Simulation summary

Task: estimate the DFT (r2SCAN) result for Cs2CeCu3F12 (R-3m).
Answer: shortest Cu–F bond length 1.90 Å, shortest Ce–F bond length 2.17 Å and shortest Cs–F bond length 3.26 Å